crystal & space group & system & functional & remark & result \\
\hline
Si–Si bond cleavage by water in the Si cluster model Si(OH)$_{3}$-Si(SiH$_{3}$)$_{3}$ in the aqueous phase & - & +3 explicit H2O, pure H2O, associative & ωB97M-V/SMD//B3LYP-D4 & this method missed its lab check & electronic energy of the product complex relative to the separated reactants -127.0 kJ/mol \\
Si adatom on free-standing monolayer MoSi$_{2}$N$_{4}$ & - & - & rev-vdW-DF2 & not checked against measurements & binding energy of the free neutral atom to the sheet (positive if bound) 0.80 eV \\
HfO$_{2}$ & Pca2$_{1}$ & Si-Si pair (Si$_\text{Hf}$–Si$_\text{Hf}$), charge +1, spin 1/2, about C1 symmetry, nucleus: Hf with 7 O at 2.03 to 2.29 Å, 3.71 Å from the atom with the most spin & r2SCAN on HSE06 geometries & a lower, rearranged state exists; the electron may be partly the host's own & net spin on the atom (in its Voronoi cell) -0.002 electrons \\
hydroxylated bixbyite In2O3(111), with 3.4 bridging OH per nm² & - & Si atom (in Cl5Si2; bonded to 2 Cl and Si, and to 2 O of the surface) of the adsorbed product of the step O-H* + Si2Cl6 → O-Si(SiCl3)Cl2* + HCl (SiCl3 = trichlorosilyl), coverage 0.56 per nm² & PBEsol ΔSCF on r2SCAN+rVV10 geometries & not checked against measurements; the product may have lower forms & core-level Si 2p3/2 binding-energy shift (relative to Si bonded to 3 Cl and Si in gaseous Si2Cl6) -2.58 eV \\
W monomer on Mo(110) with a quarter of the first-layer atoms replaced by Ga & - & - & r2SCAN+rVV10 & the added element's arrangement is assumed & energy change on exchange with a surface atom -1.536 eV \\
alpha-quartz SiO2 & P3221 & C on Si's site next to Ge on Si's site, net spin 0 μB at charge 0 and 1 μB at charge -1 & HSE06 + one-dimensional multiphonon theory & one charge is never the lowest (negative U); one vibration describes it poorly; from an extrapolated curve; such values missed their lab check badly, and real capture can be far faster & direct multiphonon capture cross-section at 300 K (electron capture at charge 0) 4.1e-17 cm²; direct multiphonon capture cross-section at 150 K (electron capture at charge 0) 3.6e-19 cm²; direct multiphonon capture cross-section at 450 K (electron capture at charge 0) 3e-16 cm²; direct multiphonon capture coefficient at 300 K (electron capture at charge 0) 6.8e-10 cm³/s; activation energy of the capture cross-section near 300 K (electron capture at charge 0) 0.15 eV \\
wurtzite AlN & P63mc & Zr on Al's site next to Zr on Al's site, charge -1, spin 1/2, about Cs symmetry, nucleus: Al with 4 N at 1.83 to 1.90 Å, 3.25 Å from the atom with the most spin, mean of 2 alike & PBEsol on HSE06 geometries & - & quadrupole coupling eQVzz/h of ²⁷Al -3.16 MHz; net spin on the atom (in its Voronoi cell) 0.005 electrons \\
SiGe cluster model GeH$_{2}$F-SiH$_{3}$ in the intermediate state of its Ge–Si bond-breaking reaction with F⁻ in water & - & 3 further explicit waters, etchant at 1 mol/L, direct path with no adduct; at this point: with the bond broken and a new group on the center & B3LYP-D4/C-PCM & - & Ge-Si distance (bond to the leaving group) 4.594 Å; Ge-O distance (new bond) 2.119 Å; angle between the new bond and the bond to the leaving group 40 degrees \\
gaseous IrF3Cl & - & name: chlorotrifluoroiridium & G0W0@ωB97X-D3(BJ)//ωB97X-D3(BJ) & not checked against measurements & binding energy of occupied level 1 (counted from the highest, with levels of like energy grouped) 11.9 eV; binding energy of occupied level 2 (counted from the highest, with levels of like energy grouped) 12.1 eV; binding energy of occupied level 3 (counted from the highest, with levels of like energy grouped) 12.2 eV; binding energy of occupied level 4 (counted from the highest, with levels of like energy grouped) 12.7 eV; binding energy of occupied level 5 (counted from the highest, with levels of like energy grouped) 12.8 eV; binding energy of occupied level 6 (counted from the highest, with levels of like energy grouped) 13.0 eV \\
single-layer SnS-type Si$_{2}$STe with upper Si/S and lower Si/Te atoms & - & nonpolar reference, at the polar phase's lattice & HSE06 on r2SCAN+rVV10 geometries & not checked against measurements & energy relative to the polar form 804.30 meV per 4-atom cell \\
zinc-blende GaP & F-43m & Tc on Ga's site, charge -1, spin 1/2, about C3v symmetry, nucleus: P with 4 Ga at 2.35 to 2.36 Å, 5.88 Å from the atom with the most spin, mean of 3 alike & DFT-HSE06 & - & net spin on the atom (in its Voronoi cell) 0.008 electrons; net s spin on the atom (in its PAW sphere) 0.002 electrons; net p spin on the atom (in its PAW sphere) 0.003 electrons \\
2H-stacked MoS$_{2}$ (P63/mmc) in which antimony substitutes for 2.08% of the sulfur atoms (impurity density 7.7×10²⁰ cm⁻³) & - & neutral dopants periodically arranged in the layered bulk, cell fixed to the undoped r2SCAN+rVV10 one, spin-orbit interaction omitted & r2SCAN on r2SCAN+rVV10 geometries & the same calculation in HSE06 missed its lab check & calculated change in the band gap (undoped host with as many holes in jellium) 0.009 eV; optical effective mass (undoped host with as many holes in jellium) 0.861 m_e; unscreened plasma energy (undoped host with as many holes in jellium) 1.11 eV \\